Computed values

RbInPo (Cmcm, #63); DFT-r2SCAN; lattice constant a 4.655 Å; lattice constant b 19.59 Å; lattice constant c 5.549 Å; density 5.373 g/cm³; mean distance to the nearest neighbour 3.254 Å; shortest distance between two atoms 2.980 Å